{"formula": "NaRhSe2", "sg": "R3m", "xc": "rSCAN", "calculated electronic band gap [eV]": 0.90}
{"formula": "ErIrSi3", "sg": "I4mm", "xc": "DFT (PBEsol)", "density of states within about 0.2 eV of the Fermi energy [states/eV per atom]": 1.606, "spin polarisation of the electronic states near the Fermi level [%]": -84.23, "maximum spin magnetic moment on a single atom [Bohr magnetons]": 2.495}
{"formula": "CaIn2Sn2", "sg": "P-3m1", "case": "on the lattice of CaIn2Ge2", "xc": "OFR2", "density of states within about 0.2 eV of the Fermi energy [states/eV per atom]": 0.156}
{"formula": "CaLu2Ru", "sg": "P4/mmm", "xc": "LAK", "ΔE_f [eV/atom]": -0.32}
{"formula": "Al2InGaPSb3", "sg": "Amm2", "xc": "DFT (PBEsol)", "remark": "without LO-TO splitting", "top zone-centre optical mode [cm⁻¹]": 355}
{"formula": "Ge3Sn3C2", "sg": "R3m", "xc": "DFT (PBEsol)", "cell volume per atom [Å³/atom]": 19.7}
{"formula": "TiAg5", "sg": "P4/mmm", "case": "on the lattice of HfAg5", "xc": "DFT (PBEsol)", "calculated electronic band gap [eV]": 0.00}
{"formula": "CaGaLiNi", "sg": "R3m", "xc": "rSCAN", "remark": "doubtful", "⟨v_F⟩ [10⁵ m/s]": 4.701}
{"formula": "Ba3MgN2O", "sg": "P4/mmm", "xc": "r2SCAN meta-GGA", "cell volume per atom [Å³/atom]": 23.0}
{"formula": "B3CHf4", "sg": "P4/mmm", "xc": "mBEEF", "cell volume per atom [Å³/atom]": 13.3}
{"formula": "Ba3HgN2O", "sg": "P4/mmm", "xc": "SevenNet-0 (machine-learned potential)", "remark": "without LO-TO splitting", "top zone-centre optical mode [cm⁻¹]": 595}
{"formula": "N3ScTi2", "sg": "Immm", "xc": "DFT (PBEsol)", "bulk modulus K [GPa]": 270}